DFT results

Ga4NiRh3Ca2 in No. 115, neutral Ga antisite on the Ca site, 30-atom supercell by DFT (r2SCAN) -> average outward displacement of the defect's nearest neighbors -0.069 angstrom, largest host-atom relaxation distance 1.250 angstrom
Sr2AuGe3 in Fmmm, neutral Sr vacancy (next to 4 Au and 8 Ge), 24-atom cell by DFT (r2SCAN) -> average outward displacement of the defect's nearest neighbors 0.001 angstrom, largest host-atom relaxation distance 0.073 angstrom